| formula | symmetry | system | theory | remark | substitution energy [eV] |
|---|---|---|---|---|---|
| V2WMoSi8 | No. 10 | Bi on the Si site (next to 1 Mo, 5 Si, 2 V and 2 W), 1 in 16 | PET-MAD-S 1.6 (machine-learned potential) | - | 3.98 |
| alpha-Ti | P63/mmc | Co substituting for Ti, 1 in 36 | GGA-PBEsol | - | 0.31 |
| Zr3InN2 | P63/mmc | O substituting for N, 1 in 12 | LDA | doubtful: it includes the strain energy of another functional's geometry | -1.31 |
| In4GaAlSb6 | No. 5 | Sn on the In site (site 1 of 4), 1 in 12 | GGA-PBEsol | - | 0.09 |
| Ag2SnSe2Te | No. 8 | P on the Te site, 1 in 6 | r²SCAN | - | 0.72 |
| Fr4AuBr3 | Cmmm | Zn substituting for Au, 1 in 4 | r²SCAN | - | 1.83 |
| Cd3ZnSe3Te | No. 6 | Hg on the Zn site, 1 in 4 | HSE | - | 0.96 |
| Nb5Se4 | No. 87 | W on the Nb site (12-fold site), 1 in 15 | r2SCAN+SOC | doubtful: it includes the strain energy of another functional's geometry | 1.34 |
| Y2CSe | No. 194 | As on the C site, 1 in 8 | HSE | doubtful: it includes the strain energy of another functional's geometry | -1.83 |
| delafossite PdCoO2 | No. 166 | Sc on the Co site, 1 in 7 | r2SCAN+rVV10 | - | -4.91 |
| PtN2 | Pa-3 | Ga substituting for N, 1 in 16 | rMS-RPBEl | doubtful: it includes the strain energy of another functional's geometry | 3.19 |
| CsFeF4 | No. 129 | Ba on the Cs site (site 2 of 2), 1 in 4 | GAM | not the ground state; doubtful: the cell's symmetry or starting geometry may have kept it from a lower structure | -3.24 |
| Hf5Zr2N2 | No. 12 | B on the N site, 1 in 8 | r2SCAN+D3(BJ) | doubtful: it includes the strain energy of another functional's geometry | 3.18 |
| Ca3LaTi4O12 | No. 6 | Hf on the Ti site (site 2 of 2), 1 in 8 | SG4 | doubtful: it includes the strain energy of another functional's geometry | -0.73 |
| V2NiSi2 | No. 12 | Cu on the Ni site, 1 in 6 | MACE-MPA-0 (machine-learned potential) | - | 0.95 |
| cadmium tin phosphide chalcopyrite | - | Rh on the Cd site, 1 in 8 | HSE | doubtful: it includes the strain energy of another functional's geometry | 0.70 |